Computed values

LiNiO2 (C2/m) / r2SCAN / mass that the first step gives off as O2 4.1 %